Yb₂O₂Se (P3̄m1) by r2SCAN (remark: the magnetic order is undecided) -> magnetic moment 0.36 μB/atom
Ag3Bi2Te3I3 (P31m) by r²SCAN+D4 -> magnetic moment 0.00 μB/atom
MnIrGe (P6₃/mmc) by r2SCAN -> magnetic moment 0.00 μB/atom
LiAgIn₂Se₄ (Pmn2₁) by r²SCAN+rVV10 -> magnetic moment 0.00 μB/atom
Li2Mn3Te4 (P-3m1) by r²SCAN+rVV10 -> magnetic moment 0.00 μB/atom
CaMnPb (P-62m) by r2SCAN -> magnetic moment 0.00 μB/atom
Co₂Ge (Pnma) by r2SCAN -> magnetic moment 0.57 μB/atom
FeCr₃S₆ (R3) by HSE06 -> magnetic moment 0.40 μB/atom